Q: What does HSE06 with spin-orbit coupling where it matters, averaged at 300 K, over all directions give for SrCdPF (P4/nmm)?
A: The ⟨m_h*⟩ (HSE06) is 0.70 m_0.

Task: estimate the HSE06 with spin-orbit coupling where it matters, averaged at 300 K, over all directions result for tetragonal AsCdFSr (P4/nmm).
Answer: ⟨m_h*⟩ (HSE06) 0.58 m_0

Task: estimate the HSE06 with spin-orbit coupling where it matters, averaged at 300 K, over all directions result for orthorhombic Cd3S2Te (Fdd2).
Answer: ⟨m_h*⟩ (HSE06) 0.83 m_0

Q: What does HSE06 with spin-orbit coupling where it matters, averaged at 300 K, over all directions give for tetragonal BaCdFP (P4/nmm)?
A: The ⟨m_h*⟩ (HSE06) is 0.76 m_0.

Q: What does HSE06 with spin-orbit coupling where it matters, averaged at 300 K, over all directions give for trigonal Cd3F7Sb3Sr5 (P3)?
A: The ⟨m_h*⟩ (HSE06) is 0.30 m_0.